Computed values

compound	symmetry	system	method	result	lab value
KRbCd2Co2Cl12	C2	-	PET-OMat-S (machine-learned potential)	volume 28.9 Å³/atom	-
Ba$_{3}$Sr$_{3}$SnPb$_{2}$Ge$_{3}$	C2	-	r2SCAN+SOC	formation energy -0.73 eV/atom	-
LuSeH	P$\bar{6}$m2	-	SCAN	onset of strong absorption (10 per μm) 3.327 eV; reflectance at 589 nm 28.35 %; refractive index at 589 nm 3.278; extinction coefficient at 589 nm 0.030; refractive index at 193 nm 2.236; extinction coefficient at 193 nm 2.410	-
Ni$_{2}$Ge	P4/nmm	-	PET-OMat-S (machine-learned potential)	volume 12.4 Å³/atom	-
GdCoPbSi$_{2}$	Aem2	P = 5 GPa	HSE	calculated band gap 0.00 eV	-
In2GaSb3	C2/m	-	GGA-PBEsol	formation energy 0.00 eV/atom	-
L10 FePd	P4/mmm	spins 120° spiral	GGA-PBEsol	magnetic moment 0.00 μB/atom	FePd (disordered fcc, Fm-3m): saturation moment per atom = 1.5 μB (298 K, atomically disordered)
Al2CuInO5	P3m1	on the lattice of Sc2CuInO5	revTPSS	magnetic moment 0.02 μB/atom	-
1T-HfTe2	P-3m1	-	r2SCAN+rVV10	volume 30.9 Å³/atom	-
AsSe	F-43m	at 4.5 GPa	r2SCAN+D3(BJ)	density of states within about 0.2 eV of the Fermi level 0.574 states/eV per atom; mean Fermi velocity 7.874 10⁵ m/s; enthalpy relative to the Cmc21 structure 555.2 meV/atom	-
Na$_{2}$H$_{4}$InO$_{4}$Br	P4/nmm	-	GAM	formation energy -1.26 eV/atom	-
TaNbN	P4/nmm	-	r²SCAN	formation energy -0.83 eV/atom	-
TiSHI	R3m	-	SevenNet-l3i5+D3(BJ) (machine-learned potential)	bulk modulus 71 GPa	-
GdGa2	P6/mmm	+3% uniaxial strain along [1-100], other dimensions held	GGA-PBEsol	mean distance to the nearest neighbour 2.687 Å; shortest distance from Ga to its first shell of neighbours 2.446 Å; longest distance from Ga to its first shell of neighbours 2.472 Å	-
CoPdAu$_{2}$In	P3m1	under uniaxial strain of +1% in the [0001] direction	HISS	calculated band gap 0.00 eV	-
Rh$_{2}$Ga$_{2}$Sn	P$\bar{3}$m1	-	SG4	volume 16.8 Å³/atom	-
HgZnSeTe	P1	P1-type order, 58% pairs of dissimilar atoms	HSE	volume 29.0 Å³/atom	-
Zr$_{3}$S$_{2}$Te$_{2}$Se$_{2}$	P1	P1-type order, 40% pairs of dissimilar atoms	HSE06+D3(BJ)	calculated band gap 0.58 eV	-
HfTiGe	P4/nmm	+1% biaxial strain in the (110) plane	r²SCAN	strain normal to the (110) plane -0.577 %	-
CuAl2-type FeGe$_{2}$	-	under uniaxial strain of +3% in the [100] direction	MACE-MPA-0 (machine-learned potential)	energy relative to the unstrained cell 6.485 meV/atom; uniaxial stress, positive in tension 4.707 GPa	-
C32H34N2O2S2	P-1	at 4.5 GPa	HSE06+D3(BJ)	lowest optical phonon at the zone centre (negative if imaginary) 56.58 cm⁻¹	-
V8CrMo	C2/m	-	HSE	density of states within about 0.2 eV of the Fermi level 1.040 states/eV per atom	-
AgNCO	Cmcm	-	r2SCAN+D3(BJ)	longest distance from O to its first shell of neighbours 1.241 Å	-
TiNi$_{4}$Zn$_{2}$Ge	P4/mmm	-	AM05	formation energy -0.35 eV/atom	-